formula & case & theory & remark & result \\
\hline
clean NiSi(010) surface (indexed in Pnma with b as the shortest axis) & Si atom (bonded to 2 H and 2 N, and to 2 Ni of the surface) of intact adsorbed SiH2(NEt2)2, adsorption density 0.44 nm⁻² & PBEsol ΔSCF on r2SCAN+rVV10 geometries & not checked against measurements; the thin slab distorts; the surface is metastable, as it has a lower form & core-level Si 2p3/2 binding-energy shift (relative to Si bonded to 2 H and 2 N in gaseous SiH2(NEt2)2, after adding the adsorbate-free surface's work function) -0.30 eV \\
bare Pt(111) & Si atom (in C3H9Si; bonded to 3 C, and to Pt of the surface) of reacted SiHMe3 (split into C3H9Si (on Pt) and H (on Pt)), coverage 0.94 per nm² & RPBE ΔSCF on r2SCAN+rVV10 geometries & not checked against measurements; other products may be lower & core-level Si 2p3/2 binding-energy shift (relative to Si bonded to H and 3 C in gaseous SiHMe3, after adding the adsorbate-free surface's work function) -1.20 eV \\
hydroxylated wurtzite ZnO(0001) (5.6 bridging OH/nm²) & Si atom (in C3H9Si; bonded to 3 C, and to O of the surface) of reacted SiHMe3 (split into C3H9Si (on O) and H (on Zn)), adsorption density 0.92 nm⁻² & PBEsol ΔSCF on r2SCAN+rVV10 geometries & not checked against measurements; the slab has an unscreened polarization field; other products may be lower & core-level Si 2p3/2 binding-energy shift (relative to Si bonded to H and 3 C in gaseous SiHMe3) -2.49 eV \\
α-cristobalite SiO2(101) with 4.9 single silanols per nm² & Si atom (in C4H12NO3Si; bonded to 2 H and N, and to O of the surface) of the adsorbed product of the step O-SiH2(NEt2)* + O3 → O-SiH2(NEtCHMe-OOOH)* (earlier: SiH2(NEt2)2 binds at O-H and loses NEt2 as HNEt2), coverage 0.61 per nm² & r2SCAN ΔSCF on r2SCAN+rVV10 geometries & not checked against measurements; the product may have lower forms & Si 2p3/2 BE shift relative to Si with 2 H and 2 N neighbors in free SiH2(NEt2)2 molecules 1.13 eV; initial-state part of the Si 2p3/2 shift (relative to Si bonded to 2 H and 2 N in gaseous SiH2(NEt2)2) 1.48 eV; final-state (screening) part of the Si 2p3/2 shift (relative to Si bonded to 2 H and 2 N in gaseous SiH2(NEt2)2) -0.35 eV \\